When CaAg₂In₂ intermetallic [Fmmm] is calculated with SOGGA11, the density of states within about 0.4 eV of the Fermi level is 0.439 states/eV per atom.
We ran SCAN on neutral antisite Hf on the Sc sublattice (HfSc) in barium scandium hafnium oxide (Ba₃Sc₂HfO₉) [P-3m1] (30-site supercell) and found that its density of states within about 0.4 eV of the Fermi level is 0.710 states/eV per atom.
When Ge₅Sb₃ [Pm-3m] is calculated with LDA (remark: doubtful), the density of states within about 0.4 eV of the Fermi level is 0.476 states/eV per atom, the shear modulus (Hill average) is 35.87 GPa, the Young's modulus (Hill average) is 92.23 GPa, the Poisson's ratio (Hill average) is 0.286, the longitudinal speed of sound in a polycrystal is 4.182 km/s and the transverse speed of sound in a polycrystal is 2.291 km/s.
We ran LDA on P substituting for B in YB6 [Pm-3m] (1 in 48) and found that its density of states within about 0.4 eV of the Fermi level is 0.139 states/eV per atom.